DFT results

| Crystal | Symmetry | System | Theory | Remark | Result |
|---|---|---|---|---|---|
| monoclinic HfO2 | - | hydrogen interstitial next to a silicon atom occupying a hafnium lattice site, spin state with total moment 0 μB for defect charge +1 and 1 μB for defect charge 0 | DFT-r2SCAN | one charge is never the lowest (negative U); one vibration describes it poorly; the host also self-traps holes; such barriers missed their lab check, and real ones can be far lower | classical capture barrier from the configuration-coordinate curves (hole capture at charge 0) 0.33 eV |
| 4H-SiC | - | oxygen interstitial next to the hydrogen interstitial, M_tot = 1 μ_B at q = 0, M_tot = 0 μ_B at q = -1, metastable state at q = -1 | DFT-HSE06 | one charge is never the lowest (negative U); one charge would lose its carrier to a band; such barriers missed their lab check, and real ones can be far lower | classical capture barrier from the configuration-coordinate curves (electron capture at charge 0) 0.16 eV |
| wurtzite GaN | P63mc | In on Ga's site next to a vacancy of Ga, net spin 3 μB at charge 0 and 2 μB at charge -1 | DFT-HSE06 | the spin is unsure; the carrier changes its orbital on the way; from an extrapolated curve; such barriers missed their lab check, and real ones can be far lower | classical capture barrier from the configuration-coordinate curves (hole capture at charge -1) 0.76 eV |
| w-AlN | - | oxygen atom occupying a nitrogen lattice site, spin state with total moment 1 μB for defect charge 0 and 0 μB for defect charge -1 | DD-r²SCAN | one charge is never the lowest (negative U); one vibration describes it poorly; such barriers missed their lab check, and real ones can be far lower | classical capture barrier from the configuration-coordinate curves (electron capture at charge 0) 0.10 eV; Marcus capture barrier (electron capture at charge 0) 0.04 eV |
| α-Al2O3 | R-3c | interstitial Ta, net spin 2 μB at charge -1 and 1 μB at charge -2, in a metastable form at charge -2 | HISS | one charge is never the lowest (negative U); the spin is unsure; such barriers missed their lab check, and real ones can be far lower | classical capture barrier from the configuration-coordinate curves (electron capture at charge -1) 0.04 eV; Marcus capture barrier (electron capture at charge -1) 0.04 eV |
| cubic Y2O3 | Ia-3 | Zr on Y's site, on the Y site with 6 O neighbours at a mean 2.28 Å, net spin 0 μB at charge +1 and 1 μB at charge 0, in a metastable form at charge +1 | DFT-HSE06 | from an extrapolated curve; such barriers missed their lab check, and real ones can be far lower | classical capture barrier from the configuration-coordinate curves (electron capture at charge +1) 0.06 eV; Marcus capture barrier (electron capture at charge +1) 0.07 eV |
| monoclinic ZrO2 | P21/c | Sr on Zr's site, net spin 2 μB at charge +2 and 1 μB at charge +1, in a metastable form at charge +1 | DFT-HSE06 | the same atoms are lower as another defect; from an extrapolated curve; such barriers missed their lab check, and real ones can be far lower | classical capture barrier from the configuration-coordinate curves (electron capture at charge +2) 2.09 eV |
| HfZrO4 | Pc, No. 7 | hafnium-site vacancy, spin state with total moment 1 μB for defect charge -1 and 0 μB for defect charge -2 | HISS | such barriers missed their lab check, and real ones can be far lower | classical capture barrier from the configuration-coordinate curves (electron capture at charge -1) 0.99 eV; Marcus capture barrier (electron capture at charge -1) 0.85 eV |
| MgO | Fm-3m | Pt on Mg's site, net spin 1 μB at charge +1 and 2 μB at charge 0 | DFT-r2SCAN | the carrier changes its orbital on the way; from an extrapolated curve; such barriers missed their lab check, and real ones can be far lower | classical capture barrier from the configuration-coordinate curves (hole capture at charge 0) 0.19 eV |
| β-Si3N4 | - | oxygen atom occupying a nitrogen lattice site next to a boron atom occupying a silicon lattice site, on N bonded to 3 Si at 1.73 Å on average, magnetization 0 μB per cell at charge 0 and 1 μB per cell at charge -1 | DFT-HSE06 | one charge is never the lowest (negative U); such barriers missed their lab check, and real ones can be far lower | classical capture barrier from the configuration-coordinate curves (electron capture at charge 0) 0.19 eV |
| diamond cubic Si | - | substitutional zinc dopant next to a substitutional arsenic dopant, spin state with total moment 1 μB for defect charge 0 and 0 μB for defect charge -1 | DD-r²SCAN | from an extrapolated curve; such barriers missed their lab check, and real ones can be far lower | classical capture barrier from the configuration-coordinate curves (electron capture at charge 0) 0.78 eV |
| rhombohedral LaAlO3 | R-3c | N on O's site, net spin 2 μB at charge +1 and 1 μB at charge 0 | DFT-r2SCAN | one charge is never the lowest (negative U); the spin is unsure; the carrier changes its orbital on the way; such barriers missed their lab check, and real ones can be far lower | classical capture barrier from the configuration-coordinate curves (hole capture at charge 0) 0.01 eV; Marcus capture barrier (hole capture at charge 0) 0.01 eV |
| β-Ga2O3 | C2/m, No. 12 | hydrogen interstitial next to a gallium-site vacancy, at the Ga site with 4 O neighbors (average distance 1.84 Å), spin moment 1 μB in the -1 charge state and 0 μB in the -2 charge state, with the -2 charge state in a metastable structure | DFT-r2SCAN | the host also self-traps holes; from an extrapolated curve; such barriers missed their lab check, and real ones can be far lower | classical capture barrier from the configuration-coordinate curves (hole capture at charge -2) 0.10 eV |
| zinc-blende GaP | F-43m, No. 216 | nickel atom occupying a gallium lattice site, spin state with total moment 3 μB for defect charge 0 and 2 μB for defect charge -1 | DD-r²SCAN | from an extrapolated curve; such barriers missed their lab check, and real ones can be far lower | classical capture barrier from the configuration-coordinate curves (hole capture at charge -1) 0.20 eV |
| A-type La2O3 | - | native oxygen interstitial, spin state with total moment 1 μB for defect charge +1 and 0 μB for defect charge 0 | DD-r²SCAN | one charge is never the lowest (negative U); the host also self-traps holes; from an extrapolated curve; such barriers missed their lab check, and real ones can be far lower | classical capture barrier from the configuration-coordinate curves (hole capture at charge 0) 0.01 eV; Marcus capture barrier (hole capture at charge 0) 0.02 eV |
| InGaZnO4 | P2/m, No. 10 | indium-site vacancy next to a gallium antisite on the zinc site, ordered cation arrangement, at the In site with 6 O nearest neighbours, mean distance 2.19 Å, net magnetization 1 μB in charge state -1 and 0 μB in charge state -2 | DFT-r2SCAN | such barriers missed their lab check, and real ones can be far lower | classical capture barrier from the configuration-coordinate curves (electron capture at charge -1) 0.17 eV |
| bixbyite In2O3 | Ia-3 | C on O's site, net spin 1 μB at charge +5 and 0 μB at charge +4, in a metastable form at charge +4 | DFT-HSE06 | it has rearranged away from the named sites; one charge is never the lowest (negative U); the same atoms are lower as another defect; an unsure charge correction; from an extrapolated curve; such barriers missed their lab check, and real ones can be far lower | classical capture barrier from the configuration-coordinate curves (electron capture at charge +5) 0.10 eV; Marcus capture barrier (electron capture at charge +5) 0.08 eV |
| α-quartz SiO2 | P3_221, No. 154 | oxygen-site vacancy next to a magnesium atom occupying a silicon lattice site, M_tot = 0 μ_B at q = +2, M_tot = 1 μ_B at q = +1, metastable state at q = +1 | DFT-r2SCAN | it has rearranged away from the named sites; an unsure charge correction; one vibration describes it poorly; such barriers missed their lab check, and real ones can be far lower | classical capture barrier from the configuration-coordinate curves (hole capture at charge +1) 0.92 eV |
| wurtzite ZnO | - | hydrogen interstitial next to a fluorine atom occupying an oxygen lattice site, spin state with total moment 1 μB for defect charge +1 and 0 μB for defect charge 0 | DFT-r2SCAN | one charge is never the lowest (negative U); the pair isn't bound at some charges; one vibration describes it poorly; such barriers missed their lab check, and real ones can be far lower | classical capture barrier from the configuration-coordinate curves (electron capture at charge +1) 0.01 eV; classical capture barrier from the configuration-coordinate curves (hole capture at charge 0) 0.06 eV |
| rutile TiO2 | P4_2/mnm, No. 136 | gold atom occupying a titanium lattice site, magnetic moment 1 μB in charge state 0 and 0 μB in charge state -1, metastable configuration in charge states 0 and -1 | HISS | one charge is never the lowest (negative U); depends on the cell's size; the host also self-traps holes; a lower state was found; such barriers missed their lab check, and real ones can be far lower | classical capture barrier from the configuration-coordinate curves (hole capture at charge -1) 0.12 eV; Marcus capture barrier (hole capture at charge -1) 0.09 eV |
| diamond-cubic Ge | Fd-3m, No. 227 | substitutional sulfur dopant next to a substitutional aluminum dopant, spin state with total moment 0 μB for defect charge +1 and 1 μB for defect charge 0 | DD-r²SCAN | depends on the cell's size; from an extrapolated curve; such barriers missed their lab check, and real ones can be far lower | classical capture barrier from the configuration-coordinate curves (electron capture at charge +1) 0.45 eV |